Calculated properties

HSE06 ΔSCF on r2SCAN+rVV10 geometries predicts that a C atom (in a molecule with no bond to the surface; bonded to 2 H, N and C) of intact adsorbed (3-aminopropyl)triethoxysilane on trimethylsilylated α-cristobalite SiO2(101) (2.4 OSiMe3/nm², 2.4 OH/nm²) (adsorption density 0.61 nm⁻²) (remark: its lab check passed, but had no case like this; one of several forms of this termination) has a BE(C 1s) relative to E_vac of the surface prior to adsorption (single-line experimental calibration) of 290.47 eV. PBEsol ΔSCF on r2SCAN+rVV10 geometries gives a C atom (in C2H5O; bonded to 3 H and C) of reacted Si(OEt)4 (split into C6H15O3Si (on Hf and O) and C2H5O (on Hf)) on fluorinated monoclinic HfO2(001), with 7.6 bridging F per nm² (coverage 0.95 per nm²) (remark: its lab check passed, but had no case like this; one of several forms of this termination; the surface is metastable, as it has a lower form; other products may be lower) a BE(C 1s) relative to E_vac of the surface prior to adsorption (single-line experimental calibration) of 290.16 eV.